1. MnP-type palladium monosilicide in #62, geometry optimized at the r²SCAN level, axis convention b < a < c: r2SCAN + spin-orbit coupling + Boltzmann transport with a constant mean free path (remark: the same calculation in r2SCAN missed its lab check) initial slope dρ_H/dB of the ordinary Hall resistivity for B ∥ a at 295 K (negative if electron-like) 0.707 ×10⁻¹⁰ m³/C, ordinary Hall effect (OHE) coefficient in a weak b-axis magnetic field at 295 K (negative for electrons) -3.72 ×10⁻¹⁰ m³/C, low-field ordinary Hall coefficient RH at 295 K for B ∥ c 0.177 ×10⁻¹⁰ m³/C, 295 K ordinary Hall coeff. (low field, avg. over directions, − for electrons, + for holes) -0.946 ×10⁻¹⁰ m³/C
2. Lu₅Si₃ in #193, r²SCAN geometry: r2SCAN + Boltzmann transport with a constant mean free path (remark: this method missed its lab check) initial slope dρ_H/dB of the ordinary Hall resistivity for B ∥ a at 295 K (negative if electron-like) -5.27 ×10⁻¹⁰ m³/C, low-field ordinary Hall coefficient RH at 295 K for B ∥ c -26.8 ×10⁻¹⁰ m³/C, 295 K ordinary Hall coeff. (low field, avg. over directions, − for electrons, + for holes) -12.5 ×10⁻¹⁰ m³/C
3. PdAsS in #198, r²SCAN geometry: LAK + Boltzmann transport with a constant mean free path (remark: the same calculation in r2SCAN missed its lab check; the mean Hall coefficient's sign depends on the scattering that is assumed) low-field ordinary Hall constant at 295 K (positive if hole-like) 6.28 ×10⁻¹⁰ m³/C
4. La3In4Ge in I4/mcm, r2SCAN structure: r2SCAN + spin-orbit coupling + Boltzmann transport with a constant relaxation time (remark: the same calculation in r2SCAN missed its lab check on Hall coefficients for a constant mean free path; the mean Hall coefficient's sign depends on the scattering that is assumed) initial slope dρ_H/dB of the ordinary Hall resistivity for B ∥ a at 295 K (negative if electron-like) -8.04 ×10⁻¹⁰ m³/C, low-field ordinary Hall coefficient RH at 295 K for B ∥ c 10.9 ×10⁻¹⁰ m³/C, 295 K ordinary Hall coeff. (low field, avg. over directions, − for electrons, + for holes) -1.74 ×10⁻¹⁰ m³/C
5. NaAuGe in #44, r2SCAN-relaxed structure, a < b < c: HSE06 + Boltzmann transport with a constant relaxation time (remark: the same calculation in r2SCAN missed its lab check on Hall coefficients for a constant mean free path; so anisotropic that a polycrystal's value can lie far from the mean) initial slope dρ_H/dB of the ordinary Hall resistivity for B ∥ a at 295 K (negative if electron-like) 3.84 ×10⁻¹⁰ m³/C, ordinary Hall effect (OHE) coefficient in a weak b-axis magnetic field at 295 K (negative for electrons) 1.75 ×10⁻¹⁰ m³/C, low-field ordinary Hall coefficient RH at 295 K for B ∥ c 3.98 ×10⁻¹⁰ m³/C, 295 K ordinary Hall coeff. (low field, avg. over directions, − for electrons, + for holes) 3.19 ×10⁻¹⁰ m³/C
6. Ca5Pd2 in C2/c, r2SCAN structure, axes b < c < a: PBEsol + Boltzmann transport with a constant relaxation time (remark: the same calculation in r2SCAN missed its lab check on Hall coefficients for a constant mean free path) 295 K ordinary Hall coeff. (low field, avg. over directions, − for electrons, + for holes) -2.93 ×10⁻¹⁰ m³/C
7. niobium triselenide in #11, geometry optimized at the r²SCAN level, axis convention b < a < c: r2SCAN + spin-orbit coupling + Boltzmann transport with a constant mean free path (remark: the same calculation in r2SCAN missed its lab check; without dispersion, so weakly bound layers or chains may lie too far apart; so anisotropic that a polycrystal's value can lie far from the mean; numerically unsure, as it hardly conducts in one direction) 295 K ordinary Hall coeff. (low field, avg. over directions, − for electrons, + for holes) -65.3 ×10⁻¹⁰ m³/C
8. NiAs-type IrSb, r²SCAN geometry: HSE06 + Boltzmann transport with a constant relaxation time (remark: the same calculation in r2SCAN missed its lab check on Hall coefficients for a constant mean free path; the lattice has imaginary phonons at 295 K in one or more functionals; a component's sign depends on the scattering that is assumed) initial slope dρ_H/dB of the ordinary Hall resistivity for B ∥ a at 295 K (negative if electron-like) 0.621 ×10⁻¹⁰ m³/C, low-field ordinary Hall coefficient RH at 295 K for B ∥ c 1.80 ×10⁻¹⁰ m³/C, 295 K ordinary Hall coeff. (low field, avg. over directions, − for electrons, + for holes) 1.01 ×10⁻¹⁰ m³/C
9. Zr₂Ni₂Sn in #127, r²SCAN geometry: HSE06 + Boltzmann transport with a constant mean free path (remark: the same calculation in r2SCAN missed its lab check; the mean Hall coefficient's sign depends on the scattering that is assumed; so anisotropic that a polycrystal's value can lie far from the mean) initial slope dρ_H/dB of the ordinary Hall resistivity for B ∥ a at 295 K (negative if electron-like) 1.28 ×10⁻¹⁰ m³/C, low-field ordinary Hall coefficient RH at 295 K for B ∥ c 9.06 ×10⁻¹⁰ m³/C, 295 K ordinary Hall coeff. (low field, avg. over directions, − for electrons, + for holes) 3.87 ×10⁻¹⁰ m³/C
10. IrGe₄ in #152, r²SCAN geometry: PBEsol + Boltzmann transport with a constant mean free path (remark: the same calculation in r2SCAN missed its lab check; so anisotropic that a polycrystal's value can lie far from the mean) initial slope dρ_H/dB of the ordinary Hall resistivity for B ∥ a at 295 K (negative if electron-like) 10.1 ×10⁻¹⁰ m³/C, low-field ordinary Hall coefficient RH at 295 K for B ∥ c 33.0 ×10⁻¹⁰ m³/C, 295 K ordinary Hall coeff. (low field, avg. over directions, − for electrons, + for holes) 17.7 ×10⁻¹⁰ m³/C
11. LaPdIn₂ in #63, at the r2SCAN equilibrium geometry, lattice constants ordered a < c < b: r2SCAN + spin-orbit coupling + Boltzmann transport with a constant mean free path (remark: the same calculation in r2SCAN missed its lab check; a component's sign depends on the scattering that is assumed) initial slope dρ_H/dB of the ordinary Hall resistivity for B ∥ a at 295 K (negative if electron-like) 2.31 ×10⁻¹⁰ m³/C, ordinary Hall effect (OHE) coefficient in a weak b-axis magnetic field at 295 K (negative for electrons) 2.77 ×10⁻¹⁰ m³/C, low-field ordinary Hall coefficient RH at 295 K for B ∥ c -0.287 ×10⁻¹⁰ m³/C, 295 K ordinary Hall coeff. (low field, avg. over directions, − for electrons, + for holes) 1.60 ×10⁻¹⁰ m³/C
12. Nb₅Ni₄P₄ in #87, r²SCAN geometry: r2SCAN + Boltzmann transport with a constant relaxation time (remark: this method missed its lab check on Hall coefficients for a constant mean free path; a component's sign depends on the scattering that is assumed) initial slope dρ_H/dB of the ordinary Hall resistivity for B ∥ a at 295 K (negative if electron-like) 0.508 ×10⁻¹⁰ m³/C, low-field ordinary Hall coefficient RH at 295 K for B ∥ c -0.767 ×10⁻¹⁰ m³/C, 295 K ordinary Hall coeff. (low field, avg. over directions, − for electrons, + for holes) 0.083 ×10⁻¹⁰ m³/C
13. Pt₃Sb₂ in #72, at the r2SCAN equilibrium geometry, lattice constants ordered c < a < b: LAK + Boltzmann transport with a constant mean free path (remark: the same calculation in r2SCAN missed its lab check; the mean Hall coefficient's sign depends on the scattering that is assumed) initial slope dρ_H/dB of the ordinary Hall resistivity for B ∥ a at 295 K (negative if electron-like) -1.57 ×10⁻¹⁰ m³/C, ordinary Hall effect (OHE) coefficient in a weak b-axis magnetic field at 295 K (negative for electrons) -1.23 ×10⁻¹⁰ m³/C, low-field ordinary Hall coefficient RH at 295 K for B ∥ c -1.76 ×10⁻¹⁰ m³/C, 295 K ordinary Hall coeff. (low field, avg. over directions, − for electrons, + for holes) -1.52 ×10⁻¹⁰ m³/C
14. hexagonal Laves phase ReBe₂, r²SCAN geometry: LAK + Boltzmann transport with a constant relaxation time (remark: the same calculation in r2SCAN missed its lab check on Hall coefficients for a constant mean free path) initial slope dρ_H/dB of the ordinary Hall resistivity for B ∥ a at 295 K (negative if electron-like) 0.192 ×10⁻¹⁰ m³/C, low-field ordinary Hall coefficient RH at 295 K for B ∥ c -2.00 ×10⁻¹⁰ m³/C, 295 K ordinary Hall coeff. (low field, avg. over directions, − for electrons, + for holes) -0.540 ×10⁻¹⁰ m³/C
15. Li2Rh3B2 in Pbam, r2SCAN structure, axes c < a < b: r2SCAN + spin-orbit coupling + Boltzmann transport with a constant relaxation time (remark: the same calculation in r2SCAN missed its lab check on Hall coefficients for a constant mean free path; the mean Hall coefficient's sign depends on the scattering that is assumed) initial slope dρ_H/dB of the ordinary Hall resistivity for B ∥ a at 295 K (negative if electron-like) 5.63 ×10⁻¹⁰ m³/C, ordinary Hall effect (OHE) coefficient in a weak b-axis magnetic field at 295 K (negative for electrons) 3.82 ×10⁻¹⁰ m³/C, low-field ordinary Hall coefficient RH at 295 K for B ∥ c -10.6 ×10⁻¹⁰ m³/C, 295 K ordinary Hall coeff. (low field, avg. over directions, − for electrons, + for holes) -0.370 ×10⁻¹⁰ m³/C
16. TaCr₂ in #227, r²SCAN geometry: PBEsol + Boltzmann transport with a constant relaxation time (remark: the same calculation in r2SCAN missed its lab check on Hall coefficients for a constant mean free path) low-field ordinary Hall constant at 295 K (positive if hole-like) 2.51 ×10⁻¹⁰ m³/C
17. BaIr₂P₂ in #139, r²SCAN geometry: r2SCAN + Boltzmann transport with a constant relaxation time (remark: this method missed its lab check on Hall coefficients for a constant mean free path; a component's sign depends on the scattering that is assumed) initial slope dρ_H/dB of the ordinary Hall resistivity for B ∥ a at 295 K (negative if electron-like) 0.517 ×10⁻¹⁰ m³/C, low-field ordinary Hall coefficient RH at 295 K for B ∥ c -1.00 ×10⁻¹⁰ m³/C, 295 K ordinary Hall coeff. (low field, avg. over directions, − for electrons, + for holes) 0.010 ×10⁻¹⁰ m³/C
18. YNiAl in #189, r²SCAN geometry: r2SCAN + spin-orbit coupling + Boltzmann transport with a constant relaxation time (remark: the same calculation in r2SCAN missed its lab check on Hall coefficients for a constant mean free path; a component's sign depends on the scattering that is assumed; so anisotropic that a polycrystal's value can lie far from the mean) initial slope dρ_H/dB of the ordinary Hall resistivity for B ∥ a at 295 K (negative if electron-like) 2.17 ×10⁻¹⁰ m³/C, low-field ordinary Hall coefficient RH at 295 K for B ∥ c 0.578 ×10⁻¹⁰ m³/C, 295 K ordinary Hall coeff. (low field, avg. over directions, − for electrons, + for holes) 1.64 ×10⁻¹⁰ m³/C
19. osmium monosilicide in #221, r²SCAN geometry: r2SCAN + Boltzmann transport with a constant relaxation time (remark: this method missed its lab check on Hall coefficients for a constant mean free path; the mean Hall coefficient's sign depends on the scattering that is assumed) low-field ordinary Hall constant at 295 K (positive if hole-like) -0.020 ×10⁻¹⁰ m³/C
20. NiPdGe in #129, r²SCAN geometry: r2SCAN + spin-orbit coupling + Boltzmann transport with a constant relaxation time (remark: the same calculation in r2SCAN missed its lab check on Hall coefficients for a constant mean free path; the mean Hall coefficient's sign depends on the scattering that is assumed) initial slope dρ_H/dB of the ordinary Hall resistivity for B ∥ a at 295 K (negative if electron-like) 0.048 ×10⁻¹⁰ m³/C, low-field ordinary Hall coefficient RH at 295 K for B ∥ c 0.770 ×10⁻¹⁰ m³/C, 295 K ordinary Hall coeff. (low field, avg. over directions, − for electrons, + for holes) 0.289 ×10⁻¹⁰ m³/C
21. Ca5Pt3 in I4/mcm, r2SCAN structure: HSE06 + Boltzmann transport with a constant relaxation time (remark: the same calculation in r2SCAN missed its lab check on Hall coefficients for a constant mean free path) initial slope dρ_H/dB of the ordinary Hall resistivity for B ∥ a at 295 K (negative if electron-like) 1.92 ×10⁻¹⁰ m³/C, low-field ordinary Hall coefficient RH at 295 K for B ∥ c -2.51 ×10⁻¹⁰ m³/C, 295 K ordinary Hall coeff. (low field, avg. over directions, − for electrons, + for holes) 0.439 ×10⁻¹⁰ m³/C
22. niobium(II) sulfide in #187, r²SCAN geometry: PBEsol + Boltzmann transport with a constant relaxation time (remark: the same calculation in r2SCAN missed its lab check on Hall coefficients for a constant mean free path) initial slope dρ_H/dB of the ordinary Hall resistivity for B ∥ a at 295 K (negative if electron-like) -0.952 ×10⁻¹⁰ m³/C, low-field ordinary Hall coefficient RH at 295 K for B ∥ c -2.03 ×10⁻¹⁰ m³/C, 295 K ordinary Hall coeff. (low field, avg. over directions, − for electrons, + for holes) -1.31 ×10⁻¹⁰ m³/C
23. CaIn₂ in #194, r²SCAN geometry: r2SCAN + spin-orbit coupling + Boltzmann transport with a constant relaxation time (remark: the same calculation in r2SCAN missed its lab check on Hall coefficients for a constant mean free path; the mean Hall coefficient's sign depends on the scattering that is assumed; so anisotropic that a polycrystal's value can lie far from the mean) initial slope dρ_H/dB of the ordinary Hall resistivity for B ∥ a at 295 K (negative if electron-like) 41.6 ×10⁻¹⁰ m³/C, low-field ordinary Hall coefficient RH at 295 K for B ∥ c 13.5 ×10⁻¹⁰ m³/C, 295 K ordinary Hall coeff. (low field, avg. over directions, − for electrons, + for holes) 32.2 ×10⁻¹⁰ m³/C
24. Hf₃As₂ in #62, r2SCAN-relaxed structure, b < c < a: LAK + Boltzmann transport with a constant relaxation time (remark: the same calculation in r2SCAN missed its lab check on Hall coefficients for a constant mean free path) initial slope dρ_H/dB of the ordinary Hall resistivity for B ∥ a at 295 K (negative if electron-like) -8.54 ×10⁻¹⁰ m³/C, ordinary Hall effect (OHE) coefficient in a weak b-axis magnetic field at 295 K (negative for electrons) -31.7 ×10⁻¹⁰ m³/C, low-field ordinary Hall coefficient RH at 295 K for B ∥ c -0.460 ×10⁻¹⁰ m³/C, 295 K ordinary Hall coeff. (low field, avg. over directions, − for electrons, + for holes) -13.6 ×10⁻¹⁰ m³/C
25. HfVSi in #129, r²SCAN geometry: HSE06 + Boltzmann transport with a constant mean free path (remark: the same calculation in r2SCAN missed its lab check; so anisotropic that a polycrystal's value can lie far from the mean) initial slope dρ_H/dB of the ordinary Hall resistivity for B ∥ a at 295 K (negative if electron-like) 2.03 ×10⁻¹⁰ m³/C, low-field ordinary Hall coefficient RH at 295 K for B ∥ c 1.22 ×10⁻¹⁰ m³/C, 295 K ordinary Hall coeff. (low field, avg. over directions, − for electrons, + for holes) 1.76 ×10⁻¹⁰ m³/C
26. Y₃Au₂ in #127, r²SCAN geometry: LAK + Boltzmann transport with a constant mean free path (remark: the same calculation in r2SCAN missed its lab check) initial slope dρ_H/dB of the ordinary Hall resistivity for B ∥ a at 295 K (negative if electron-like) -3.83 ×10⁻¹⁰ m³/C, low-field ordinary Hall coefficient RH at 295 K for B ∥ c 14.3 ×10⁻¹⁰ m³/C, 295 K ordinary Hall coeff. (low field, avg. over directions, − for electrons, + for holes) 2.20 ×10⁻¹⁰ m³/C
27. NbRh in #10, geometry optimized at the r²SCAN level, axis convention b < a < c: LAK + Boltzmann transport with a constant mean free path (remark: the same calculation in r2SCAN missed its lab check; the lattice has imaginary phonons at 295 K in one or more functionals) 295 K ordinary Hall coeff. (low field, avg. over directions, − for electrons, + for holes) 0.637 ×10⁻¹⁰ m³/C
28. LiIrSn₄ in #140, r²SCAN geometry: HSE06 + Boltzmann transport with a constant relaxation time (remark: the same calculation in r2SCAN missed its lab check on Hall coefficients for a constant mean free path; the mean Hall coefficient's sign depends on the scattering that is assumed; so anisotropic that a polycrystal's value can lie far from the mean) initial slope dρ_H/dB of the ordinary Hall resistivity for B ∥ a at 295 K (negative if electron-like) 10.9 ×10⁻¹⁰ m³/C, low-field ordinary Hall coefficient RH at 295 K for B ∥ c 6.19 ×10⁻¹⁰ m³/C, 295 K ordinary Hall coeff. (low field, avg. over directions, − for electrons, + for holes) 9.36 ×10⁻¹⁰ m³/C
29. V₃Zn₂N in #213, r²SCAN geometry: HSE06 + Boltzmann transport with a constant mean free path (remark: the same calculation in r2SCAN missed its lab check; this method found a gap on its coarse mesh, which may be false) low-field ordinary Hall constant at 295 K (positive if hole-like) -32.9 ×10⁻¹⁰ m³/C
30. KCu₄Sb₂ in #166, r²SCAN geometry: PBEsol + Boltzmann transport with a constant mean free path (remark: the same calculation in r2SCAN missed its lab check; the mean Hall coefficient's sign depends on the scattering that is assumed; so anisotropic that a polycrystal's value can lie far from the mean; numerically unsure, as it hardly conducts in one direction) initial slope dρ_H/dB of the ordinary Hall resistivity for B ∥ a at 295 K (negative if electron-like) 20.9 ×10⁻¹⁰ m³/C, low-field ordinary Hall coefficient RH at 295 K for B ∥ c 4.99 ×10⁻¹⁰ m³/C, 295 K ordinary Hall coeff. (low field, avg. over directions, − for electrons, + for holes) 15.6 ×10⁻¹⁰ m³/C
31. SrPd3O4 in Pm-3n, r2SCAN structure: LAK + Boltzmann transport with a constant mean free path (remark: the same calculation in r2SCAN missed its lab check; it has a gap, or nearly one, in some functional, so may be no metal) low-field ordinary Hall constant at 295 K (positive if hole-like) 23.1 ×10⁻¹⁰ m³/C
32. Sr₂Au₆Zn₃ in #167, r²SCAN geometry: LAK + Boltzmann transport with a constant relaxation time (remark: the same calculation in r2SCAN missed its lab check on Hall coefficients for a constant mean free path; the mean Hall coefficient's sign depends on the scattering that is assumed) initial slope dρ_H/dB of the ordinary Hall resistivity for B ∥ a at 295 K (negative if electron-like) -1.12 ×10⁻¹⁰ m³/C, low-field ordinary Hall coefficient RH at 295 K for B ∥ c 2.97 ×10⁻¹⁰ m³/C, 295 K ordinary Hall coeff. (low field, avg. over directions, − for electrons, + for holes) 0.241 ×10⁻¹⁰ m³/C